formula	space group	method	result
Pt<sub>4</sub>Mg<sub>7</sub>Ca<sub>3</sub>	#12	r²SCAN	states at Fermi level with spin-orbit coupling 0.40 per eV per atom; cohesive energy with spin-orbit coupling 3.46 eV/atom
Ba2AuSi	Cmcm	r²SCAN	states at Fermi level with spin-orbit coupling 0.60 per eV per atom
InZnPt	#189	r²SCAN	states at Fermi level with spin-orbit coupling 0.27 per eV per atom
La4ScTe5	R-3m	r²SCAN+rVV10	states at Fermi level with spin-orbit coupling 0.69 per eV per atom
AlAu<sub>3</sub>Ti<sub>2</sub>	#10	r²SCAN	states at Fermi level with spin-orbit coupling 0.46 per eV per atom
Au<sub>4</sub>Ag<sub>2</sub>Ca<sub>3</sub>	#12	r²SCAN	states at Fermi level with spin-orbit coupling 0.32 per eV per atom
TaPd5Cu2	I4/mmm	r²SCAN	states at Fermi level with spin-orbit coupling 0.31 per eV per atom
Pt<sub>3</sub>NbLa<sub>2</sub>Si<sub>4</sub>	#115	r²SCAN	states at Fermi level with spin-orbit coupling 0.38 per eV per atom; cohesive energy with spin-orbit coupling 5.87 eV/atom
Ir<sub>3</sub>CuBa<sub>2</sub>O<sub>12</sub>	#2	r²SCAN+U	states at Fermi level with spin-orbit coupling 0.34 per eV per atom
PtRhRu<sub>2</sub>La<sub>6</sub>	#146	r²SCAN	states at Fermi level with spin-orbit coupling 0.52 per eV per atom; cohesive energy with spin-orbit coupling 5.11 eV/atom
La2Ga2Sn	Cmcm	r²SCAN	states at Fermi level with spin-orbit coupling 0.35 per eV per atom
USrN<sub>2</sub>	#166	r²SCAN	states at Fermi level with spin-orbit coupling 0.61 per eV per atom
Hf3Cu4Zn2	C2/m	r²SCAN	states at Fermi level with spin-orbit coupling 0.64 per eV per atom; cohesive energy with spin-orbit coupling 4.24 eV/atom
IrRhMg<sub>2</sub>O<sub>6</sub>	#146	r²SCAN	states at Fermi level with spin-orbit coupling 0.16 per eV per atom; cohesive energy with spin-orbit coupling 4.92 eV/atom
Rh<sub>3</sub>Pu<sub>2</sub>P	#166	r²SCAN	states at Fermi level with spin-orbit coupling 0.66 per eV per atom
Yb2CoRuO6	P-1	r²SCAN+U	states at Fermi level with spin-orbit coupling 0.96 per eV per atom
ScHfPd4	C2/m	r²SCAN	states at Fermi level with spin-orbit coupling 0.58 per eV per atom
Au<sub>2</sub>Cr	#12	r²SCAN	states at Fermi level with spin-orbit coupling 0.39 per eV per atom
AuY<sub>3</sub>Ge<sub>3</sub>	#12	r²SCAN	states at Fermi level with spin-orbit coupling 0.30 per eV per atom
IrRhZrY	#99	r²SCAN	states at Fermi level with spin-orbit coupling 0.73 per eV per atom; cohesive energy with spin-orbit coupling 6.20 eV/atom
Bi<sub>4</sub>SnY<sub>5</sub>	#87	r²SCAN+rVV10	states at Fermi level with spin-orbit coupling 0.24 per eV per atom
Ta<sub>4</sub>TiSe<sub>8</sub>	#194	r²SCAN	states at Fermi level with spin-orbit coupling 0.34 per eV per atom
SnCo<sub>2</sub>As	#14	r²SCAN	states at Fermi level with spin-orbit coupling 0.10 per eV per atom
Ag<sub>3</sub>IrBa<sub>4</sub>	#6	r²SCAN	states at Fermi level with spin-orbit coupling 0.63 per eV per atom
PtNi<sub>7</sub>Co<sub>4</sub>	#2	r²SCAN	states at Fermi level with spin-orbit coupling 0.85 per eV per atom; cohesive energy with spin-orbit coupling 4.66 eV/atom
Mg12In3Bi	P4/mmm	r²SCAN	states at Fermi level with spin-orbit coupling 0.43 per eV per atom
BaYSn2	P4/mmm	r²SCAN	states at Fermi level with spin-orbit coupling 0.46 per eV per atom
BaPt4In6	I-42m	r²SCAN	states at Fermi level with spin-orbit coupling 0.36 per eV per atom
BaAcMnS4	Cmcm	r²SCAN	states at Fermi level with spin-orbit coupling 0.13 per eV per atom
AlGa<sub>2</sub>Au<sub>4</sub>Sr	#166	r²SCAN	states at Fermi level with spin-orbit coupling 0.29 per eV per atom
ZnAuNiLa<sub>2</sub>	#11	r²SCAN	states at Fermi level with spin-orbit coupling 0.84 per eV per atom
Ag<sub>3</sub>PtY<sub>4</sub>	#25	r²SCAN	states at Fermi level with spin-orbit coupling 0.68 per eV per atom